## cubic RuSi (ruthenium monosilicide) (Pm-3m), in compression along [100], other stresses relaxed
r²SCAN results
remark: past the first instability in r2SCAN
stiffness of the softest long-wavelength acoustic mode at 12% compressive strain: 57.0 GPa
stiffness of the softest long-wavelength acoustic mode at 14% compressive strain: -59.3 GPa

## hexagonal TiB2 (titanium diboride) (P6/mmm), AlB2-type structure, in tension along [10-10], other stresses relaxed
r²SCAN results
ρv² of the slowest elastic wave at 12.5% elongation: 85.0 GPa

## Mo2C (Pbcn), ζ-Fe2N-type structure, axes a < c < b, in shear on (010) along [001], other stresses relaxed
r²SCAN results
remark: past the first instability in r2SCAN
minimum eigenvalue of the acoustic tensor at 21% shear strain: -10.7 GPa

## cubic TiN (titanium(III) nitride) (Fm-3m), in shear on (111) along [1-10], other stresses relaxed
r²SCAN results
minimum eigenvalue of the acoustic tensor at 14% shear strain: 112.6 GPa
minimum eigenvalue of the acoustic tensor at 17.5% shear strain: 84.2 GPa

## hexagonal TiSi2 (titanium disilicide) (P6222), C40 structure, in shear on (11-21) along [-12-1-3], other stresses relaxed
r²SCAN results
minimum eigenvalue of the acoustic tensor at 24.5% shear strain: 8.7 GPa

## tetragonal TiO2 (titanium(IV) oxide) (I41/amd), anatase structure, in tension along [001], other stresses relaxed
r²SCAN results
remark: past the first instability in r2SCAN
ρv² of the slowest elastic wave at 17.5% elongation: -68.3 GPa
ρv² of the slowest elastic wave at 20% elongation: -334.4 GPa

## tetragonal VAl3 (vanadium trialuminide) (I4/mmm), D022 structure, in shear on (001) along [110], other stresses relaxed
r²SCAN results
remark: run without spin, though a magnetic state lies lower at the highest stress; past the first instability in r2SCAN
minimum eigenvalue of the acoustic tensor at 21% shear strain: 16.3 GPa

## orthorhombic NiAl3 (nickel trialuminide) (Pnma), cementite-type structure, axes c < a < b, in shear on (010) along [100], other stresses relaxed
r²SCAN results
minimum eigenvalue of the acoustic tensor at 21% shear strain: 1.9 GPa

## ZnO (P63mc), wurtzite structure, under a constant hydrostatic pressure of 4 GPa, in tension along [2-1-10], other stresses relaxed, stress and strain counted from the hydrostatic state
r²SCAN results
ρv² of the slowest elastic wave at 15% elongation: 9.0 GPa

## cubic GaSb (gallium(III) antimonide) (F-43m), in compression along [110], other stresses relaxed
r²SCAN results
stiffness of the softest long-wavelength acoustic mode at 14% compressive strain: 0.2 GPa

## cubic AlAs (aluminium arsenide) (F-43m), in compression along [100], other stresses relaxed
r²SCAN results
stiffness of the softest long-wavelength acoustic mode at 24% compressive strain: 7.3 GPa

## NiGe (Pnma), MnP-type structure, axes b < a < c, in shear on (010) along [100], other stresses relaxed
r²SCAN results
minimum eigenvalue of the acoustic tensor at 17.5% shear strain: 10.9 GPa

## cubic CuBe (Pm-3m), in tension along [110], other stresses relaxed
r²SCAN results
ρv² of the slowest elastic wave at 5% elongation: 15.2 GPa

## Ti2AlN (P63/mmc), MAX-phase structure, in shear on (0001) along [2-1-10], other stresses relaxed
r²SCAN results
minimum eigenvalue of the acoustic tensor at 14% shear strain: 28.0 GPa

## cubic CoAl (cobalt monoaluminide) (Pm-3m), in uniaxial strain normal to (100), lateral lattice held
r²SCAN results
remark: run without spin, though a magnetic state lies lower at the highest stress; past the first instability in r2SCAN
ρv² of the slowest elastic wave at 30% elongation: 18.9 GPa
ρv² of the slowest elastic wave at 45% elongation: 13.8 GPa

## cubic Ni (nickel) (Fm-3m), in tension along [211], other stresses relaxed
PBEsol results
remark: past the first instability in PBEsol
ρv² of the slowest elastic wave at 10% elongation: -1.2 GPa
ρv² of the slowest elastic wave at 12.5% elongation: -15.2 GPa
ρv² of the slowest elastic wave at 15% elongation: -25.9 GPa